DFT results

## Al (space group Fm-3m), in compression along [110], other stresses relaxed
r2SCAN results
remark: past the first instability in r2SCAN
smallest Al-Al separation at the first maximum of stress, counted over the strain-free crystal's neighbours: 2.12 Å
largest Al-Al interatomic distance at the first peak in stress, among neighbors in the unstrained structure: 3.16 Å